First-principles data

crystal & symmetry & theory & electronic density of states near the Fermi level (within about 0.4 eV) [states/eV per atom] \\
\hline
LaAg2Al2 & Fmmm & DFT (PBEsol) & 0.596 \\
LaPdZn & P31m, trigonal & BEEF-vdW & 0.705 \\